Calculated properties

Crystal; Space group; Case; Functional; Theoretical energy gap [eV]
orthorhombic TaTi; Cmmm; on the lattice of TiW; PBE; 0.00